Crystal, Space group, Method, E_f [eV atom⁻¹], measured
Sr3Al2O6, P21/c, r²SCAN+rVV10, -3.09, Sr3Al2O6 (Pa-3): formation enthalpy = -3.3303 eV/atom (298 K)
α-pentatantalum trisilicide, I4/mcm, r2SCAN meta-GGA, -0.62, formation enthalpy = -76 kcal/mol (298 K)
ZnPt7Ca2P3, I-4m2, r2SCAN meta-GGA, -0.94, -
Zn2SiS4, I-4, r2SCAN meta-GGA, -0.86, -
Sc5Zn2Sb, I4/mcm, r²SCAN+rVV10, -0.54, -
V3NbC2, Imma, r2SCAN meta-GGA, -0.48, -
MnFeCo2, Fm-3m, r2SCAN meta-GGA, -0.20, -
Mo8ClF47, I4mm, HSE06+D3, -2.42, -
Ga3LaCaO7, Cmm2, HSE06 hybrid DFT, -2.53, -
MnSc2O4, Fd-3m, HSE06 hybrid DFT, -3.22, -
ThNd2Si4, Immm, r2SCAN meta-GGA, -0.77, -
CuPt3Sr4, Pmm2, r²SCAN+rVV10, -0.67, -
Pd2PtCu, Cmmm, r2SCAN meta-GGA, -0.10, -
GeSiS4, I-4, r²SCAN+rVV10, -0.58, -
RhI3 (rhodium triiodide), C2/m, r²SCAN+D4, -0.35, formation enthalpy = -0.434 eV/atom (298 K)
Mo2Te3Se, P21/m, r²SCAN+rVV10, -0.40, -
NiMgSi2O6, C2/c, r²SCAN+U, -2.75, -
Bi4Ba3, Cmcm, r²SCAN+rVV10, -0.98, -
Zn5Fe2, C2/m, r2SCAN meta-GGA, -0.01, -
In2ZnGeN4, Pmn21, r2SCAN meta-GGA, -0.19, -
Ta4BS5, C2/m, r2SCAN meta-GGA, -1.15, -
Ta2SrBa3O9, P-3m1, HSE06 hybrid DFT, -3.08, -
ScMn2O4, Imma, r2SCAN meta-GGA, -2.65, -
C49 hafnium disilicide, Cmcm, DFT (PBEsol), -0.66, -